Simulation summary

When the band of the rock of CH3 bonded to O (mixed with the O-C stretch of CH3 bonded to O; 5 modes per cell) at the reacting site after the step O-H* + O-Hf(OMe)3* → (O)2Hf(OMe)2* + MeOH (earlier: Hf(OMe)4 monomer binds at O-H and loses OMe as MeOH) on amorphous SiO₂ surface with 4.1 OH groups per nm² (A_cell = 1.5 nm²) is calculated with r²SCAN+rVV10 (remark: such values missed their lab check in r2SCAN+rVV10; one small patch, and a learned potential made the glass; the product may have lower forms), the intensity-weighted band centre (harmonic) is 1183 cm⁻¹ and the harmonic wavenumber after deuteration (H → D) is 995 cm⁻¹.